Simulation summary

Q: What does r²SCAN give for trigonal Ac2O3 (P-3m1) (temperature: 300)?
A: The max. principal κL (300 K, BTE, r2SCAN) is 3.79 W m-1 K-1, the direction-averaged phonon thermal conductivity of the isotopically pure crystal at 300 K from the Boltzmann transport equation with r2SCAN is 3.65 W m-1 K-1, the four-phonon (4ph) share of scattering among the phonons responsible for heat transport at 300 K from the Peierls–Boltzmann equation in r2SCAN is 16.0 %, the phonon MFP at 50% of cumulative κL at 300 K from the Boltzmann transport equation with r2SCAN is 13.1 nm, the lattice thermal conductivity along the a axis at 300 K from the Boltzmann transport equation with r2SCAN is 3.79 W m-1 K-1 and the lattice thermal cond. κ_latt ∥ b (T = 300 K, r2SCAN, Boltzmann eq.) is 3.79 W m-1 K-1.

Task: estimate the r²SCAN result for orthorhombic Na5SrNbP4 (Cmc21) (temperature: 300).
Answer: max. principal κL (300 K, BTE, r2SCAN) 1.55 W m-1 K-1, direction-averaged phonon thermal conductivity of the isotopically pure crystal at 300 K from the Boltzmann transport equation with r2SCAN 1.34 W m-1 K-1, four-phonon (4ph) share of scattering among the phonons responsible for heat transport at 300 K from the Peierls–Boltzmann equation in r2SCAN 6.7 %, phonon MFP at 50% of cumulative κL at 300 K from the Boltzmann transport equation with r2SCAN 25.4 nm, lattice thermal conductivity along the a axis at 300 K from the Boltzmann transport equation with r2SCAN 1.11 W m-1 K-1 and lattice thermal cond. κ_latt ∥ b (T = 300 K, r2SCAN, Boltzmann eq.) 1.36 W m-1 K-1

Q: What does r²SCAN give for monoclinic Ca2Tm3As3TeS (Cm) (temperature: 300)?
A: The max. principal κL (300 K, BTE, r2SCAN) is 6.22 W m-1 K-1, the direction-averaged phonon thermal conductivity of the isotopically pure crystal at 300 K from the Boltzmann transport equation with r2SCAN is 4.53 W m-1 K-1, the four-phonon (4ph) share of scattering among the phonons responsible for heat transport at 300 K from the Peierls–Boltzmann equation in r2SCAN is 6.7 %, the phonon MFP at 50% of cumulative κL at 300 K from the Boltzmann transport equation with r2SCAN is 60.0 nm, the lattice thermal conductivity along the a axis at 300 K from the Boltzmann transport equation with r2SCAN is 3.35 W m-1 K-1 and the lattice thermal cond. κ_latt ∥ b (T = 300 K, r2SCAN, Boltzmann eq.) is 6.22 W m-1 K-1.

Task: estimate the r2SCAN+rVV10 result for rhombohedral MnHfSi2Se6 (R3) (temperature: 300) (remark: without scattering by spins).
Answer: max. principal κL (300 K, BTE, r2SCAN) 3.96 W m-1 K-1, direction-averaged phonon thermal conductivity of the isotopically pure crystal at 300 K from the Boltzmann transport equation with r2SCAN 3.06 W m-1 K-1, lattice thermal conductivity along the a axis at 300 K from the Boltzmann transport equation with r2SCAN 3.96 W m-1 K-1, lattice thermal cond. κ_latt ∥ b (T = 300 K, r2SCAN, Boltzmann eq.) 3.96 W m-1 K-1 and c-axis phonon thermal conductivity κph at T = 300 K (Boltzmann transport equation, r²SCAN meta-GGA) 1.16 W m-1 K-1

Q: What does r²SCAN give for orthorhombic CuBSeS (I212121) (temperature: 300)?
A: The max. principal κL (300 K, BTE, r2SCAN) is 7.83 W m-1 K-1, the direction-averaged phonon thermal conductivity of the isotopically pure crystal at 300 K from the Boltzmann transport equation with r2SCAN is 7.11 W m-1 K-1, the four-phonon (4ph) share of scattering among the phonons responsible for heat transport at 300 K from the Peierls–Boltzmann equation in r2SCAN is 7.2 %, the phonon MFP at 50% of cumulative κL at 300 K from the Boltzmann transport equation with r2SCAN is 122.3 nm, the lattice thermal conductivity along the a axis at 300 K from the Boltzmann transport equation with r2SCAN is 6.66 W m-1 K-1 and the lattice thermal cond. κ_latt ∥ b (T = 300 K, r2SCAN, Boltzmann eq.) is 6.32 W m-1 K-1.

Q: What does r²SCAN give for rhombohedral HoOs3IrP12 (R-3) (temperature: 300) (remark: without scattering by electrons)?
A: The max. principal κL (300 K, BTE, r2SCAN) is 4.02 W m-1 K-1, the direction-averaged phonon thermal conductivity of the isotopically pure crystal at 300 K from the Boltzmann transport equation with r2SCAN is 4.07 W m-1 K-1, the lattice thermal conductivity along the a axis at 300 K from the Boltzmann transport equation with r2SCAN is 3.96 W m-1 K-1, the lattice thermal cond. κ_latt ∥ b (T = 300 K, r2SCAN, Boltzmann eq.) is 3.96 W m-1 K-1 and the c-axis phonon thermal conductivity κph at T = 300 K (Boltzmann transport equation, r²SCAN meta-GGA) is 4.02 W m-1 K-1.

Q: What does r²SCAN give for monoclinic ZnPbP8 (P21/m)?
A: The max. principal κL (300 K, BTE, r2SCAN) is 6.33 W m-1 K-1.

Q: What does r²SCAN give for tetragonal PtS (P42/m)?
A: The max. principal κL (300 K, BTE, r2SCAN) is 32.77 W m-1 K-1 and the increase in κL from natural abundance to isotopically pure at 300 K in r2SCAN is 8.1 %.

Task: estimate the r2SCAN+rVV10 result for Cu3VTeS3 (R3m) (temperature: 300, grain: 50).
Answer: max. principal κL (300 K, BTE, r2SCAN) 9.46 W m-1 K-1, direction-averaged phonon thermal conductivity of the isotopically pure crystal at 300 K from the Boltzmann transport equation with r2SCAN 9.57 W m-1 K-1, four-phonon (4ph) share of scattering among the phonons responsible for heat transport at 300 K from the Peierls–Boltzmann equation in r2SCAN 13.0 %, phonon MFP at 50% of cumulative κL at 300 K from the Boltzmann transport equation with r2SCAN 129.1 nm, lattice thermal conductivity along the a axis at 300 K from the Boltzmann transport equation with r2SCAN 9.15 W m-1 K-1 and lattice thermal cond. κ_latt ∥ b (T = 300 K, r2SCAN, Boltzmann eq.) 9.15 W m-1 K-1

Task: estimate the r²SCAN result for rhombohedral MgZr(BO3)2 (R-3) (temperature: 300).
Answer: max. principal κL (300 K, BTE, r2SCAN) 9.72 W m-1 K-1, direction-averaged phonon thermal conductivity of the isotopically pure crystal at 300 K from the Boltzmann transport equation with r2SCAN 9.32 W m-1 K-1, four-phonon (4ph) share of scattering among the phonons responsible for heat transport at 300 K from the Peierls–Boltzmann equation in r2SCAN 4.0 %, phonon MFP at 50% of cumulative κL at 300 K from the Boltzmann transport equation with r2SCAN 30.1 nm, lattice thermal conductivity along the a axis at 300 K from the Boltzmann transport equation with r2SCAN 9.72 W m-1 K-1 and lattice thermal cond. κ_latt ∥ b (T = 300 K, r2SCAN, Boltzmann eq.) 9.72 W m-1 K-1

Q: What does r²SCAN give for rhombohedral ordered Al2Ge0.5Si0.5As2 (R3m) (temperature: 300)?
A: The max. principal κL (300 K, BTE, r2SCAN) is 83.78 W m-1 K-1, the direction-averaged phonon thermal conductivity of the isotopically pure crystal at 300 K from the Boltzmann transport equation with r2SCAN is 81.30 W m-1 K-1, the four-phonon (4ph) share of scattering among the phonons responsible for heat transport at 300 K from the Peierls–Boltzmann equation in r2SCAN is 16.7 %, the phonon MFP at 50% of cumulative κL at 300 K from the Boltzmann transport equation with r2SCAN is 354.3 nm, the lattice thermal conductivity along the a axis at 300 K from the Boltzmann transport equation with r2SCAN is 83.78 W m-1 K-1 and the lattice thermal cond. κ_latt ∥ b (T = 300 K, r2SCAN, Boltzmann eq.) is 83.78 W m-1 K-1.

Task: estimate the r²SCAN result for GaAl3As4 (R3m).
Answer: max. principal κL (300 K, BTE, r2SCAN) 53.23 W m-1 K-1